Calculated properties

the gas-phase dissociative electron attachment e⁻ + Hf(OMe)4(py) → Hf(OMe)3(py)⁻ (rearranged) + OCH3, py: pyridine
functional: PBE0-D3(BJ)//ωB97X-D3(BJ)
remark: not checked against measurements
thermochemical threshold energy at 0 K: 3.26 eV

half-monolayer (2×1) phase of O in triply coordinated sites on Mo(110), surface Mo atom (bonded to O and 10 Mo, and to Cl of the adsorbate; 1.1 Å below the adsorbate-free surface's top heavy atom; one of 3 alike) beside intact adsorbed WCl5, coverage 0.89 per nm²
functional: PBEsol ΔSCF on r²SCAN+rVV10 geometries
remark: its lab check passed, but had no case like this; partly dissociated, with a bond stretched by over 18%; at best metastable, as a reacted form is lower
core-level Mo 3d5/2 binding energy (from the Fermi level, calibrated to one measured line): 228.04 eV
core-level Mo 3d5/2 binding-energy shift (relative to the substrate's own line): 0.14 eV

an N vacancy near the interface of pseudomorphic Al0.5Ga0.5N on GaN(0001), 0.9 Å into the GaN from interface 2, the N face, (000-1), of GaN against Al0.5Ga0.5N, at a site bonded to 1 Al + 3 Ga
functional: TASK
remark: one site in one model; the same calculation in HSE06 missed its lab check
effective correlation energy U (charge +2): -0.28 eV
effective correlation energy U (charge +1): 2.89 eV
effective correlation energy U (charge 0): 0.17 eV

Si-I, Co–Zn defect pair (Co_i–Zn_Si), charge -1, spin 1, about C3v symmetry, nucleus: Zn with 4 Si at 2.30 to 2.43 Å and 1 Co at 2.40 Å, part of the defect, 2.4 Å from the atom with the most spin
functional: hybrid DFT (HSE06)
remark: the isotropic part lacks core polarization
principal ⁶⁷Zn hyperfine value (smallest in size): -1.26 MHz
principal ⁶⁷Zn hyperfine value (middle in size): -1.26 MHz
principal ⁶⁷Zn hyperfine value (largest in size): -4.15 MHz

bare RuAl(110), surface Al atom (bonded to 6 Ru and 3 Al, and to Ni of the adsorbate; 0.1 Å below the adsorbate-free surface's top heavy atom; one of 2 alike) beside intact adsorbed NiCp2, coverage 1.00 per nm²
functional: RPBE ΔSCF on r²SCAN+rVV10 geometries
remark: its lab check passed, but had no case like this; partly dissociated, with a bond stretched by over 18%; its calibration, in a metal, may not carry over
core-level Al 2p3/2 binding energy (from the Fermi level, calibrated to one measured line): 71.72 eV

Zr substituting for Al at the Σ3 (112)[1-10] symmetric tilt grain boundary in RhAl with the CsCl structure, most stable site, one solute atom per 0.87 nm²
functional: DFT (r2SCAN)
shortest Zr-Rh distance from the solute: 2.62 Å
shortest Zr-Al distance from the solute: 3.07 Å
Bader charge of the Zr solute: 1.71 e
Voronoi volume of the Zr solute: 14.9 Å³

the gas-phase ion-pair formation e⁻ + ScCl2(OSiMe3) → ScCl2⁺ + OSiMe3⁻ + e⁻
functional: ωB97M-V//ωB97X-D3(BJ)
remark: not checked against measurements
thermochemical threshold energy at 0 K: 10.03 eV

SiO2/Si3N4, Si atom (bonded to 3 O at 1.65 to 1.68 Å and 1 Si at 2.38 Å; 1.3 Å from the defect's centre; 1.5 Å into the amorphous SiO2 from the interface) at an O vacancy (charge -1; spin moment 1 μB; 0.4 Å into the amorphous SiO2 from the interface) in a stack
functional: PBEsol ΔSCF on HSE06 geometries
remark: atoms' shifts narrowly missed their lab check; one small model of the interface; the carrier is trapped on other atoms nearby; the frozen core made Si's shifts 12% too large in test molecules; includes this model's interface dipole
initial-state part of the Si 2p shift (relative to the mean line inside the amorphous Si3N4 without the defect): 0.10 eV
final-state (screening) part of the Si 2p shift (relative to the mean line inside the amorphous Si3N4 without the defect): 0.22 eV